DFT results

[r2SCAN+SOC] Si5C (#156): density of states within about 0.2 eV of the Fermi energy = 0.067 states/eV per atom
[DFT-PBEsol] ZnNa4AsP (#160) (remark: doubtful): ε(0) = 10
[DFT-PBEsol] Al4PAsSb2 (Cm): average volume per atom = 25 Å^3/atom
[LDA+SOC] GeSi3C4 (#115), ε_[001] = -3%, uniaxial: calculated minimum direct energy gap = 1.280 eV
[EAM (force field)] Au5Ag3 (#38): transverse elastic wave velocity in the polycrystal = 1.425 km s⁻¹, Debye characteristic temperature from elastic data = 187.2 K
[r2SCAN+D3(BJ)-ATM] Ag2Ca (#74), +3% equibiaxial strain in (010): density of states within about 0.2 eV of the Fermi energy = 0.345 states/eV per atom, elastic strain energy = 14.65 meV per atom, mean in-plane stress σ_∥ (positive = tensile) = 3.356 GPa
[PET-OMAD-S (machine-learned potential)] BiAl4AsSb2 (#160): single-crystal elastic constant C44 = 24.66 GPa, isotropic Poisson ratio (VRH) = 0.275, longitudinal wave speed c_L in a polycrystal = 4.307 km s⁻¹, transverse elastic wave velocity in the polycrystal = 2.398 km s⁻¹, Debye characteristic temperature from elastic data = 261.4 K
[DFT-PBEsol] TiHfZrO (#71): average volume per atom = 16 Å^3/atom
[r2SCAN+D3(BJ)] KNO3 (#160), (10-10) in-plane biaxial strain of +1%, no out-of-plane cell relaxation: electron band mass = 2.91 m_0
[DFT (LDA)] Zr2Hf3S6Se4 (#156) (remark: doubtful: it includes the strain energy of another functional's geometry): heat of formation = -1.5 eV atom⁻¹
[DFT (LDA)] hcp Ru (#194), ε_[0001] = -1.5%, uniaxial: calculated band gap = 0.0 eV [lab value: unstrained Ru (hexagonal, P63/mmc): band gap 0 eV (a metal, no gap)]
[WC] Ba2AsCl (#123): heat of formation = -1.7 eV atom⁻¹